Calculated properties

Crystal; System; Functional; Remark; Reaction energy (from the separated reactants to the separated products) [eV]
aminated m-HfO2(001) slab carrying bridge-bonded NH2 (3.8 nm⁻²) and bridge-bonded OH (3.8 nm⁻²); "reaction O-H* + HfCl4 → O-HfCl3* + HCl at a full inhibitor layer of butanethiol (bound by BuSH + NH2* → C4H9S* + NH3; 3.8 per nm²), lateral cell area: 1.06 nm²"; rev-vdW-DF2//r2SCAN+rVV10; "not checked against measurements; other bonds change too; the slab has a lower form"; 0.02